| compound | space group | system | method | remark | principal component of A(¹⁷O) with the smallest absolute value [MHz] | intermediate-magnitude principal value of the ¹⁷O hyperfine tensor [MHz] | ¹⁷O A-tensor eigenvalue of largest magnitude [MHz] | core spin-polarisation contribution to A_iso(¹⁷O) [MHz] |
|---|---|---|---|---|---|---|---|---|
| monoclinic hafnium(IV) oxide | P21/c, no. 14 | Sc_Hf defect, charge +1, spin 1, about C1 symmetry, nucleus: O with 3 Hf at 2.04 to 2.14 Å, 2.71 Å from the atom with the most spin | HSE06 | a lower, rearranged state exists | 0.25 | 0.34 | -9.65 | 2.73 |
| monoclinic zirconium(IV) oxide | P21/c, no. 14 | (N_O + Y_Zr) complex, charge -1, spin 1/2, on the O site with 4 Zr at a mean 2.21 Å, about C1 symmetry, nucleus: O with 4 Zr at 2.14 to 2.34 Å, 2.62 Å from the atom with the most spin | HSE06 | this charge is never the stable one | -7.19 | -7.28 | -22.9 | 4.02 |
| B1 magnesium monoxide | - | (B_Mg + Li_Mg) complex, charge +1, spin 1/2, about Cs symmetry, nucleus: O with 6 Mg at 2.08 to 2.14 Å, 2.89 Å from the atom with the most spin, mean of 2 alike | HSE06 | HSE06, which gave the structure, may spread the hole too far | 3.61 | 3.63 | -15.7 | 5.25 |
| hafnium zirconate (HfZrO4) | Pc, no. 7 | (Y_Hf + H_i) complex, polar orthorhombic phase, Hf and Zr in alternate (001) planes, charge -1, spin 1/2, about C1 symmetry, nucleus: O with 1 Hf at 2.10 Å, 2 Zr at 2.13 to 2.20 Å and 1 Y at 2.38 Å, 2.2 Å from the atom with the most spin | HSE06 | this charge is never the stable one | -2.80 | -3.74 | -20.2 | 3.41 |
| hexagonal germanium(IV) oxide | - | (H_i + H_i) complex, charge +1, spin 1/2, about C1 symmetry, nucleus: O with 1 H at 0.98 Å and 2 Ge at 1.80 to 2.19 Å, 2.19 Å from the atom with the most spin | HSE06 | this charge is never the stable one | -202 | -203 | -253 | 10.2 |
| β-gallium sesquioxide | - | (Fe_Ga + Li_Ga) complex, charge +1, spin 3, on the Ga site with 4 O at a mean 1.84 Å and the Ga site with 6 O at a mean 2.00 Å, about C1 symmetry, nucleus: O with 1 Fe at 1.71 Å, 1 Li at 1.96 Å and 1 Ga at 2.04 Å, 1.71 Å from the atom with the most spin | HSE06 | - | -9.61 | 9.74 | -15.9 | 2.44 |
| theta-Al2O3 | C2/m | Hf on Al's site next to a vacancy of Al, charge -1, spin 1/2, on the Al site with 4 O at a mean 1.77 Å and the Al site with 6 O at a mean 1.93 Å, about Cs symmetry, nucleus: O with 2 Al at 1.89 to 1.90 Å, with the most spin | HSE06 | - | 85.0 | 86.1 | -315 | 112 |
| hafnium(IV) silicate (HfSiO4) | I41/amd, no. 141 | (N_O + P_Si) complex, charge -1, spin 1/2, about C1 symmetry, nucleus: O with 1 Si at 1.61 Å and 2 Hf at 2.18 to 2.19 Å, 2.19 Å from the atom with the most spin, the lower in isotropic coupling's size of 2 such | HSE06 | this charge is never the stable one | 4.53 | 9.21 | 9.65 | 0.21 |
| sinoite (disilicon dinitride oxide) | - | (Al_Si + O_N) complex, charge +1, spin 1/2, about C1 symmetry, nucleus: O with 2 Si at 1.61 to 1.64 Å, 2.72 Å from the atom with the most spin | HSE06 | - | 2.10 | 2.22 | -14.6 | 4.45 |
| cubic yttrium sesquioxide | - | (Al_Y + V_O) complex, charge -1, spin 1/2, on the Y site with 6 O at a mean 2.28 Å, about C1 symmetry, nucleus: O with 4 Y at 2.25 to 2.34 Å, 4.35 Å from the atom with the most spin | HSE06 | - | -5.58 | -5.78 | -9.73 | 0.85 |
| alpha-quartz silicon(IV) oxide | - | (C_Si + S_O) complex, charge +1, spin 1/2, about C1 symmetry, nucleus: O with 2 Si at 1.61 Å, 3.15 Å from the atom with the most spin | HSE06 | - | -1.94 | -1.95 | -5.83 | 0.80 |
| rutile TiO2 | P42/mnm | Rh on Ti's site, charge +1, spin 1, about Cs symmetry, nucleus: O with 1 Rh at 1.82 Å and 2 Ti at 2.15 to 2.16 Å, 1.82 Å from the atom with the most spin | HSE06 | - | -9.02 | 18.9 | -57.8 | 29.6 |